Calculated properties

According to HISS, tin on the zinc site near the interface of a-Al2O3 on a-InGaZn4O7 (distance to interface 2 = 2.7 Å, in a-InGaZn4O7, O coordination number 4) (remark: one site in one model; a metastable level in HSE06; not converged with the cell's size; the same calculation in HSE06 missed its lab check) has a +1/0 CTL referenced to the VBM of amorphous InGaZn4O7 of 2.02 eV.